Fe₂PtPd (P4/mmm, No. 123) by r2SCAN → lowest zone-centre optic mode frequency (negative when imaginary) 107.8 cm-1
Pb₄CGe₃ (P4̄m2, No. 115), -3% (001) biaxial strain by r2SCAN → lowest zone-centre optic mode frequency (negative when imaginary) 25.37 cm-1
SnSi₅C₆ (P3m1, No. 156) by PBEsol → lowest zone-centre optic mode frequency (negative when imaginary) 93.19 cm-1, average electronic part of the relative permittivity 7.628, lattice thermal conductivity at 300 K, averaged over x, y and z 146.2 W/m-K, 300 K lattice thermal conductivity (LTC) transverse to the c axis 192.0 W/m-K, Tr(κ_L)/3 at 300 K with zero isotopic mass variance 180.8 W/m-K, isotropically averaged refractive index n(λ → ∞) 2.762
Fr₂MnI₂Cl₄ (I4/mmm, No. 139), +1% (001) biaxial strain by PBEsol → lowest zone-centre optic mode frequency (negative when imaginary) 31.33 cm-1